Crystal, Space group, System, Functional, Remark, Result, expt.
hexagonal LaNi2H7, P6/mmm, -, "PET-MAD, harmonic (on a structure that the potential relaxed and DFT didn't)", -, "lowest Γ-point optical phonon frequency from a machine-learned potential (negative if imaginary) -391 cm⁻¹; MLIP highest zone-center phonon frequency without the non-analytical correction 1400 cm⁻¹; lowest phonon frequency at cell-doubling wavevectors from a machine-learning potential (negative if imaginary) -361 cm⁻¹; MLIP minimum phonon frequency ω_min (negative if imaginary, otherwise 0) -391 cm⁻¹; upper limit of the phonon spectrum predicted by an ML potential 1607 cm⁻¹", -
tetragonal MgPt2Zn, I4/mmm, -, r2SCAN, -, formation energy per atom -0.8 eV/atom, -
tetragonal YOsCl, P4/nmm, -, PBE, -, total magnetic moment per atom 0.0 Bohr magnetons per atom, -
triclinic As4TeSe5, P1, -, r2SCAN, -, total magnetic moment per atom 0.0 Bohr magnetons per atom, -
tetragonal NbHg, P4/nmm, -, r2SCAN, -, total magnetic moment per atom 0.0 Bohr magnetons per atom, -
tetragonal K2PdI6, P4/mnc, -, r2SCAN+rVV10, -, cell volume per atom 36 Å³ per atom, -
MnP-type RuAs, -, -, r2SCAN, -, cell volume per atom 15 Å³ per atom, -
K2NiF4-type Sr2VO4, -, -, r2SCAN, -, ρ_calc 5.27 g/cm³; E_hull (compound itself excluded from the hull) -8 meV/atom; cohesive energy per atom 5.85 eV/atom; total density of states (TDOS) at EF 0.26 per eV per atom, -
triclinic Ba6Nb2O11, P1, -, PBE, -, formation energy per atom -2.8 eV/atom, -
orthorhombic Li5Ti3O8, F222, -, r2SCAN+U, -, total magnetic moment per atom 0.0 Bohr magnetons per atom, -
monoclinic KBiP2S6, P21, -, r2SCAN, -, ρ_calc 3.32 g/cm³; E_hull (compound itself excluded from the hull) -17 meV/atom; cohesive energy per atom 3.39 eV/atom, -
BeTa4N5, R3m, -, r2SCAN, the magnetic order is undecided, total magnetic moment per atom 0.0 Bohr magnetons per atom, -
Cs2Ni3S4, P63/mmc, -, r2SCAN+rVV10, -, G 7 GPa; modulus of elasticity 20 GPa, -
β-MnO2, P42/mnm, -, r2SCANh, -, calculated energy gap 1.9 eV, band gap 0.26 eV (β)
tetragonal BaMg(OH)4, P4/nmm, -, r2SCAN, -, formation energy per atom -1.7 eV/atom, -
tetragonal EuYBrF4, I4/mmm, -, r2SCAN, -, cell volume per atom 19 Å³ per atom, -
tetragonal NaMgN, P4/nmm, -, r2SCAN, -, ρ_calc 2.51 g/cm³; E_hull (compound itself excluded from the hull) 86 meV/atom; cohesive energy per atom 2.97 eV/atom, -
Bi2SiO4Cl2, C2/c, (100) surface, r2SCAN+rVV10, -, surface formation energy 0.3 J/m², -
trigonal TlCo2ScSe4, P-3m1, -, r2SCAN, -, total magnetic moment per atom 0.0 Bohr magnetons per atom, -
Hf(TeO3)F2, P-1, -, r2SCAN+rVV10, -, ρ_calc 7.63 g/cm³; E_hull (compound itself excluded from the hull) 6 meV/atom; cohesive energy per atom 5.57 eV/atom, -
tetragonal GdAsSe, P4/nmm, -, r2SCAN, -, maximum local magnetic moment 7.01 μ_B; Js 0.00 T; magnitude of the spin polarisation P at the Fermi energy 0.0 %; energy gain of the FM state over the most stable alternative spin configuration -4 meV per magnetic atom, -
cubic Rb2NaPbF6, Fm-3m, -, r2SCAN, -, calculated energy gap 0.4 eV, -
hexagonal NaPb2CoO6, P63/mcm, -, r2SCAN, -, cell volume per atom 15 Å³ per atom, -
antifluorite Rb2O, -, -, r2SCAN+U+rVV10, -, ρ_calc 4.14 g/cm³, "density 4 g/cm³ (cubic, 298 K)"